Simulation summary

The etch step (*O)SiF3 + H2O(g) → *OH + SiF3(OH)(g) (H2O breaking the last Si-O back bond; once the site has reacted with 2 HF) on α-cristobalite SiO2(101) with 4.9 NH2 per nm² (1.63 nm² cell) was studied in transition-state theory on HSE06-D3(BJ)//r²SCAN+rVV10 (remark: r2SCAN+rVV10 missed its lab check on barriers; the surface is metastable, as it has a lower form), where its log10 reaction rate (s⁻¹ per free site, from gas, 1 Torr, 25 °C) equals -11.2, its log10 reaction rate (s⁻¹ per free site, from gas, 1 Torr, 250 °C) equals -5.9, its log10 reaction rate (s⁻¹ per free site, from gas, 1 Torr, 600 °C) equals -3.0, its log10 of the rate constant in s⁻¹ for reaction from the adsorbed state at 25 °C equals -6.5, its log10 of the rate constant in s⁻¹ for reaction from the adsorbed state at 250 °C equals 1.8 and its log10 of the rate constant in s⁻¹ for reaction from the adsorbed state at 600 °C equals 6.3.